{"compound": "CdCs2HP", "space_group": "P21/m", "method": "r2SCAN+rVV10", "Cs 5p orbital occupancy per atom": 6.0, "occupied Cs 5p band centre relative to the VBM [eV]": -9.21, "Cd 4d orbital occupancy per atom": 10, "occupied Cd 4d band centre relative to the VBM [eV]": -8.27, "P 3p orbital occupancy per atom": 4.7, "occupied P 3p band centre relative to the VBM [eV]": -0.71}
{"compound": "FrSeTe3", "space_group": "P-1", "method": "r2SCAN+rVV10", "Te 5s orbital occupancy per atom": 1.9, "occupied Te 5s band centre relative to the VBM [eV]": -10.90, "Te 5p orbital occupancy per atom": 4.1, "occupied Te 5p band centre relative to the VBM [eV]": -2.52, "Se 4p orbital occupancy per atom": 4.5, "occupied Se 4p band centre relative to the VBM [eV]": -2.39}
{"compound": "H3IrLu", "space_group": "Cmcm", "method": "DFT-r2SCAN", "Lu 5d orbital occupancy per atom": 2.1, "occupied Lu 5d band center relative to the Fermi level [eV]": -4.67, "Lu 4f orbital occupancy per atom": 14, "occupied Lu 4f band center relative to the Fermi level [eV]": -5.47, "Ir 5d orbital occupancy per atom": 8.0, "occupied Ir 5d band center relative to the Fermi level [eV]": -3.74}
{"compound": "GeMn2", "space_group": "Pnma", "method": "DFT-r2SCAN", "Mn 3d orbital occupancy per atom": 5.7, "occupied Mn 3d band center relative to the Fermi level [eV]": -2.95, "Ge 4s orbital occupancy per atom": 1.5, "occupied Ge 4s band center relative to the Fermi level [eV]": -9.51, "Ge 4p orbital occupancy per atom": 3.5, "occupied Ge 4p band center relative to the Fermi level [eV]": -3.63}